Task: estimate the SevenNet-0 (machine-learned potential) result for La4Cu2O (lanthanum copper oxide) (I4/mmm) (remark: doubtful: it relaxed to a cell whose proportions differ from the given one's by over 8%; without LO-TO splitting).
Answer: highest zone-center phonon frequency 223 cm-1

Q: What does PET-OMat-S (machine-learned potential) give for intermetallic RuCo3Cu (R3m) (remark: without LO-TO splitting)?
A: The highest zone-center phonon frequency is 271 cm-1.

Task: estimate the PBEsol result for Hf2VC3 (hafnium vanadium carbide) (I4/mmm) (remark: without LO-TO splitting).
Answer: highest zone-center phonon frequency 762 cm-1

Q: What does PET-OMat-S (machine-learned potential) give for intermetallic Ni7In3 (C2/m) (remark: without LO-TO splitting)?
A: The highest zone-center phonon frequency is 248 cm-1.

Q: What does PBEsol give for intermetallic Hf5Bi4 (I4/m) (remark: without LO-TO splitting)?
A: The highest zone-center phonon frequency is 151 cm-1.

Task: estimate the PBEsol result for Au6CuIn2 (P42/mnm) (remark: without LO-TO splitting).
Answer: highest zone-center phonon frequency 154 cm-1

Q: What does rVV10 give for Sn4GeSSe9 (Cm) (remark: without LO-TO splitting)?
A: The highest zone-center phonon frequency is 261 cm-1.

Task: estimate the PET-OMat-S (machine-learned potential) result for Ta3In2Se6 (tantalum indium selenide) (R32) (remark: without LO-TO splitting).
Answer: highest zone-center phonon frequency 256 cm-1

Task: estimate the PBEsol result for AuGaSe2 (gold gallium selenide) (I-42m) (remark: without LO-TO splitting).
Answer: highest zone-center phonon frequency 250 cm-1

Q: What does PBEsol give for Sr6Pt2Pd (P-31m) (remark: without LO-TO splitting)?
A: The highest zone-center phonon frequency is 144 cm-1.

Q: What does PBEsol give for CaCoTeO5 (C2/c) (remark: without LO-TO splitting)?
A: The highest zone-center phonon frequency is 626 cm-1.

Q: What does PET-OMat-S (machine-learned potential) give for AgZnTe2 (silver zinc telluride) (I-42d) (remark: without LO-TO splitting)?
A: The highest zone-center phonon frequency is 165 cm-1.

Task: estimate the PBEsol result for HgN2 (mercury nitride) (C2/m) (remark: without LO-TO splitting).
Answer: highest zone-center phonon frequency 2343 cm-1

Task: estimate the SevenNet-0 (machine-learned potential) result for intermetallic Y3NiGa3Sn2 (P-62m) (remark: without LO-TO splitting).
Answer: highest zone-center phonon frequency 161 cm-1

Q: What does PBEsol give for LaNi4Ge2 (lanthanum nickel germanide) (I4/mcm) (remark: without LO-TO splitting)?
A: The highest zone-center phonon frequency is 298 cm-1.

Task: estimate the SevenNet-0 (machine-learned potential) result for LaAgGa2Al (I-4m2) (remark: without LO-TO splitting).
Answer: highest zone-center phonon frequency 206 cm-1

Q: What does SG4 give for Ta3VN4 (P-6m2) (remark: without LO-TO splitting)?
A: The highest zone-center phonon frequency is 646 cm-1.

Q: What does PET-OMAD-S+D3(BJ) (machine-learned potential) give for ZrS2IBr (P-1) (remark: without LO-TO splitting)?
A: The highest zone-center phonon frequency is 534 cm-1.

Q: What does PBEsol give for Ba4SbI5 (C2/m) (remark: without LO-TO splitting)?
A: The highest zone-center phonon frequency is 115 cm-1.

Q: What does SevenNet-0 (machine-learned potential) give for RbNbS3 (rubidium niobium sulfide) (Cmc21) (remark: without LO-TO splitting)?
A: The highest zone-center phonon frequency is 476 cm-1.

Q: What does PET-OMat-S (machine-learned potential) give for Co2Pt2Ni5 (C2/m) (remark: without LO-TO splitting)?
A: The highest zone-center phonon frequency is 248 cm-1.

Q: What does PBEsol give for intermetallic Ti2CrCo (Fm-3m) (remark: without LO-TO splitting)?
A: The highest zone-center phonon frequency is 285 cm-1.

Task: estimate the PBEsol result for Co5Si (P4/mmm) (remark: without LO-TO splitting).
Answer: highest zone-center phonon frequency 387 cm-1

Task: estimate the PET-OMAD-S (machine-learned potential) result for Pb7Se6Te (C2/m) (remark: without LO-TO splitting).
Answer: highest zone-center phonon frequency 126 cm-1